DFT results

HfZrO4 (space group Pc); PBE; average distance from Hf to its 7 nearest neighbors: 2.163 Å